## amorphous In-Zn oxide (In:Zn = 1:1), O atom (of a hydroxyl; neighbours In at 2.16 Å (which has 6 O), In at 2.22 Å (5 O); H at 0.978 Å; 0.98 Å from the defect) at interstitial H (charge -1; as a hydroxyl; nearest metals Zn at 2.5 Å, In at 2.6 Å, In at 2.8 Å, Zn at 2.8 Å and In at 3.5 Å)
LAK ΔSCF on r2SCAN geometries results
remark: a learned potential made the glass; it may ionize in a larger cell; metals trap two of the electrons, and in HSE06 such forms are almost never as stable as charge +1; includes a lasting rearrangement of the glass; without the cell's charged background, about 0.2 eV higher per unit of positive charge
ΔBE(O 1s) relative to the O mean in the defect-free film: 1.29 eV

## amorphous Ta2O5 between TiN(001) electrodes with 5.2 more O per nm², added O atom (bonded to 2 Ti at 1.81 to 1.82 Å with an angle of 102°; 1.8 Å into the amorphous Ta2O5 from the electrode's outer plane) at interstitial O (1.8 Å into the amorphous Ta2O5 from the electrode's outer plane) in a stack
r2SCAN ΔSCF results
remark: atoms' shifts narrowly missed their lab check; one small model of the interface; includes a wider rearrangement of the stack; atoms move off their sites; the shift's zero is unsure by a few tenths of an eV
O 1s XPS chemical shift from the mean binding energy 3–5.5 Å from the metal electrode in defect-free amorphous Ta₂O₅: -0.96 eV

## (101)-oriented α-cristobalite SiO₂ with a single-silanol surface concentration of 4.9 × 10¹⁴ cm⁻², O atom (in C2H6GaO3; bonded to O and Ga; accepting an H bond from O) of the adsorbed product of the step O-GaMe2* + O3 → O-GaMe(OOOMe)* (earlier: GaMe3 binds at O-H and loses Me as CH4), coverage 0.61 per nm²
PBEsol ΔSCF on r2SCAN+rVV10 geometries results
remark: not checked against measurements; the product may have lower forms
BE(O 1s) − BE(O 1s, O bonded to O in O₃ gas): -3.94 eV

## amorphous HfO₂ on an amorphous In₃GaZn₂O₈ substrate, O atom (bonded to 4 Hf at 2.10 to 2.17 Å; 3.4 Å from the defect's centre; 5.7 Å into the amorphous HfO2 from the interface) at interstitial H (charge +1; 5.6 Å into the amorphous HfO2 from the interface) in a stack
r2SCAN ΔSCF on HSE06 geometries results
remark: atoms' shifts narrowly missed their lab check; one small model of the interface
O 1s chemical shift relative to the same atom in the absence of the defect: 0.37 eV

## hexagonal lanthanum sesquioxide, nearest-neighbor N_{O}–Ge_{La} pair, charge 0, on the O site with 4 La at 2.37 to 2.45 Å, atom: O with 1 Ge at 1.81 Å and 3 La at 2.57 to 2.71 Å, 1.8 Å from the defect
PBEsol ΔSCF on r2SCAN geometries results
remark: such values missed their lab check
oxygen 1s core-electron binding energy minus its value at the same site in the defect-free lattice: 0.74 eV
O 1s binding energy minus its site-averaged value in the defect-free lattice: 0.87 eV

## Si₄O₅N₂ layer on the (001) surface of silicon, O atom (bonded to 3 Si at 1.75 to 1.85 Å; 0.1 Å from the defect's centre; 0.3 Å into the amorphous Si4O5N2 from the interface) at an N vacancy (charge +1; 0.4 Å into the amorphous Si4O5N2 from the interface) in a stack
PBEsol ΔSCF on HSE06 geometries results
remark: atoms' shifts narrowly missed their lab check; one small model of the interface; atoms move off their sites
O 1s binding energy shift relative to the average inside the defect-free amorphous Si₄O₅N₂: 1.16 eV
initial-state contribution to the O 1s core-level shift relative to the mean line position inside defect-free amorphous Si₄O₅N₂: 2.21 eV
final-state term in ΔE_B(O 1s), taking the interior mean of the defect-free amorphous Si₄O₅N₂ as zero: -1.05 eV

## In-Zn-O in the amorphous phase (In:Zn at. ratio 1:3), O atom (neighbours Zn at 1.98 Å (which has 4 O), Zn at 2.02 Å (4 O), In at 2.17 Å (5 O), In at 2.37 Å (6 O)), defect-free, quenched sample 6
HSE06 ΔSCF on r2SCAN geometries results
remark: not checked against measurements; a learned potential made the glass
ΔBE(O 1s) relative to the O mean in the defect-free film: 0.33 eV

## monoclinic hafnium(IV) oxide [P2₁/c], nearest-neighbor S_{O}–Lu_{Hf} pair, charge +1, on the O site with 3 Hf at 2.04 to 2.14 Å, atom: O with 1 S at 1.72 Å, 2 Hf at 2.14 to 2.49 Å and 1 Lu at 2.21 Å, 1.7 Å from the defect
HSE06 ΔSCF on r2SCAN geometries results
remark: such values missed their lab check
oxygen 1s core-electron binding energy minus its value at the same site in the defect-free lattice: 2.13 eV
O 1s binding energy minus its site-averaged value in the defect-free lattice: 1.88 eV

## a-InGaZnO₄ model prepared by cooling at 270 K/ps, O atom (neighbours Ga at 1.84 Å (which has 4 O), Zn at 1.99 Å (4 O), Zn at 2.04 Å (4 O); 1.84 Å from the defect) at an O vacancy with one H 4.0 Å away (charge +1; as H on metal; the missing O was bonded to 1 In and 2 Zn; the metals nearest to the vacant site are Zn at 1.8 Å, In at 2.2 Å, Zn at 2.3 Å, In at 2.8 Å and Ga at 3.1 Å)
HSE06 ΔSCF on r2SCAN geometries results
remark: not checked against measurements; a learned potential made the glass; includes a lasting rearrangement of the glass; without the cell's charged background, about 0.2 eV higher per unit of positive charge
ΔBE(O 1s) relative to the O mean in the defect-free film: 0.01 eV

## Ga-Zn-O in the amorphous phase (Ga:Zn at. ratio 5:1), O atom (neighbours Ga at 1.84 Å (which has 4 O), Zn at 2.04 Å (3 O), Zn at 2.06 Å (4 O), Zn at 2.10 Å (5 O); 2.65 Å from the defect) at an O vacancy (charge 0; the missing O was bonded to 1 Ga and 2 Zn; nearest metals Ga at 1.5 Å, Zn at 1.6 Å, Zn at 2.5 Å, Ga at 3.2 Å and Ga at 3.5 Å)
HSE06 ΔSCF on r2SCAN geometries results
remark: not checked against measurements; a learned potential made the glass
ΔBE(O 1s) relative to the O mean in the defect-free film: -0.10 eV

## In-Zn-O in the amorphous phase (In:Zn at. ratio 5:1), O atom (neighbours Zn at 2.02 Å (which has 5 O), In at 2.14 Å (6 O), In at 2.24 Å (5 O), In at 2.29 Å (5 O)), defect-free, quenched sample 4
HSE06 ΔSCF on r2SCAN geometries results
remark: not checked against measurements; a learned potential made the glass
ΔBE(O 1s) relative to the O mean in the defect-free film: 0.38 eV

## amorphous multicomponent oxide with In, Ga and Zn cations in a mole ratio of 2:1:1, O atom (neighbours Zn at 1.87 Å (which has 4 O), Ga at 1.93 Å (5 O), In at 2.11 Å (5 O); 2.56 Å from the defect) at interstitial H (charge -1; as H on metal; nearest metals In at 1.8 Å, In at 2.1 Å, In at 2.8 Å, Ga at 3.1 Å and In at 3.2 Å)
HSE06 ΔSCF on r2SCAN geometries results
remark: not checked against measurements; a learned potential made the glass; usually not the lowest form at this charge; without the cell's charged background, about 0.2 eV higher per unit of positive charge
ΔBE(O 1s) relative to the O mean in the defect-free film: -0.47 eV